Simulation summary

| formula | symmetry | method | net magnetization [μ_B/atom] |
|---|---|---|---|
| Co₃Ni₄CuSi₁₆ | R3̄m, rhombohedral | r²SCAN | 0.00 |
| K₂NaLaTc₂O₁₀ | P4̄m2, tetragonal | r2SCANh | 0.00 |
| VTeOF₇ | Cm, monoclinic | r2SCAN+rVV10 | 0.00 |
| NaLaAl₄Si₄ | C2/m, monoclinic | r²SCAN | 0.00 |